Task: estimate the DFT-PBEsol result for HgCdSTe [P3m1, No. 156].
Answer: computed bandgap energy 0.00 eV

Task: estimate the DFT-PBEsol result for Al4AsSb3 [P-43m, No. 215].
Answer: elastic constant C44 39.63 GPa

Task: estimate the DFT-PBEsol result for CoNi2Ge6 [I4/mmm, No. 139].
Answer: mean atomic volume 15.5 Å^3/atom

Q: What does DFT (r2SCAN) give for AgCu2Al [R3m, No. 160]?
A: The average DOS within approximately ±0.2 eV of the Fermi level is 0.260 states/eV per atom.